Simulation summary

When the aqueous equilibrium [Sr(H2O)9]²⁺ + C4H4O6²⁻ ⇌ [Sr(C4H4O6)(H2O)7] + 2 H2O (ligand, in any protonation state: L-tartrate) is calculated with PBE0-D3(BJ)/SMD//B3LYP-D4 with no outer waters (remark: the same calculation in ωB97M-V/SMD missed its lab check; the method's mean absolute error on like measurements is 8.8 log units), the base-10 logarithm of the binding constant K at 25 °C is 3.1.

We ran ωB97M-V/SMD//B3LYP-D4 with 12 explicit outer waters plus a DLPNO-CCSD(T) correction found without them on the reaction [ZrF3(H2O)5]⁺ + F⁻ ⇌ [ZrF4(H2O)4] + H2O in aqueous solution (remark: the same calculation in ωB97M-V/SMD missed its lab check; the method's mean absolute error on like measurements is 2.3 log units) and found that its base-10 logarithm of the binding constant K at 25 °C is 8.6.

When ligand substitution in water (C5H7NO4²⁻ + [Ru(H2O)6]³⁺ ⇌ [Ru(C5H8NO4)(OH)(H2O)3]⁺ + 2 H2O) (ligand, in any protonation state: L-glutamate) is calculated with PBE0-D3(BJ)/SMD//B3LYP-D4 with 12 explicit outer waters (remark: the same calculation in ωB97M-V/SMD missed its lab check; the method's mean absolute error on like measurements is 2.2 log units), the base-10 logarithm of the binding constant K at 25 °C is 20.5.

When the aqueous equilibrium [Cu(SO4)(H2O)5] + SO4²⁻ ⇌ [Cu(SO4)2(H2O)4]²⁻ + H2O (ligand, in any protonation state: sulfate) is calculated with PBE0-D3(BJ)/SMD//B3LYP-D4 with 12 explicit outer waters (remark: the same calculation in ωB97M-V/SMD missed its lab check; the method's mean absolute error on like measurements is 2.2 log units), the base-10 logarithm of the binding constant K at 25 °C is 2.5.

When the reaction [Cu(H2O)6]²⁺ + C6H4O2²⁻ ⇌ [Cu(C6H4O2)(H2O)2] + 4 H2O in aqueous solution (ligand, in any protonation state: catecholate) is calculated with PBE0-D3(BJ)/SMD//B3LYP-D4 with 12 explicit outer waters (remark: the same calculation in ωB97M-V/SMD missed its lab check; the method's mean absolute error on like measurements is 2.2 log units; a ligand is largely a radical, so the oxidation state is only formal), the base-10 logarithm of the binding constant K at 25 °C is 15.7.

When the formation of [Au(NH3)(H2O)]⁺ from [Au(H2O)2]⁺ and NH3 in aqueous solution with release of H2O is calculated with ωB97M-V/SMD//B3LYP-D4 with 12 explicit outer waters (remark: this method missed its lab check; the method's mean absolute error on like measurements is 1.8 log units), the base-10 logarithm of the binding constant K at 25 °C is 9.2 and the ΔG°_rxn(25 °C) is -52.3 kJ mol⁻¹.

We ran PBE0-D3(BJ)/SMD//B3LYP-D4 with no outer waters on ligand substitution in water (C2H6O7P2²⁻ + [Co(H2O)6]³⁺ ⇌ [Co(C2H6O7P2)(H2O)4]⁺ + 2 H2O) (ligand, in any protonation state: 1-hydroxyethane-1,1-diphosphonate) (remark: the same calculation in ωB97M-V/SMD missed its lab check; the method's mean absolute error on like measurements is 8.8 log units) and found that its base-10 logarithm of the binding constant K at 25 °C is 29.1.

When the reaction [NiCl(H2O)5]⁺ + Cl⁻ ⇌ [NiCl2(H2O)4] + H2O in aqueous solution is calculated with r²SCAN-D4/SMD//B3LYP-D4 with 12 explicit outer waters (remark: the same calculation in ωB97M-V/SMD missed its lab check; the method's mean absolute error on like measurements is 1.9 log units), the base-10 logarithm of the binding constant K at 25 °C is -1.0.